Simulation summary

Within r²SCAN+rVV10, a C atom (in C2H6ClSi; bonded to 3 H and Si; one of 2 alike) of reacted SiMe2Cl2 (split into C2H6ClSi (on Hf and O) and Cl (on Hf)) on bare m-HfO₂(1̄11) surface (adsorbed at an areal density of 0.76/nm²) (remark: other products may be lower) is found to have a r(C-H) of 1.09 Å, a r(C-Si) of 1.84 Å and a height z (z = 0 at the top heavy atom of the adsorbate-free surface) of 2.8 Å. A C atom (in a molecule with no bond to the surface; bonded to H, C and N; one of 2 alike) of intact adsorbed 1,3-dimethylimidazol-2-ylidene on OH/H-terminated Si(100)-(2×1) (one of each per dimer, all OH on the same side of the dimer row) (adsorbed at an areal density of 0.85/nm²) was studied in r²SCAN+rVV10 (remark: the surface is metastable, as it has a lower form; at best metastable, as a reacted form is lower), where its r(C-H) equals 1.08 Å, its d(C–C) equals 1.36 Å, its r(C-N) equals 1.38 Å and its height z (z = 0 at the top heavy atom of the adsorbate-free surface) equals 3.9 Å. A C atom (in C3H9Si; bonded to 3 H and Si; C-Si 1.88 Å) of reacted SiMe3Cl (split into C3H9Si (on O) and Cl (on Ti)) on bare r-TiO₂(110) (rutile phase) (adsorbed at an areal density of 0.87/nm²) was studied in r²SCAN+rVV10 (remark: other products may be lower), where its r(C-H) equals 1.09 Å and its height z (z = 0 at the top heavy atom of the adsorbate-free surface) equals 1.8 Å.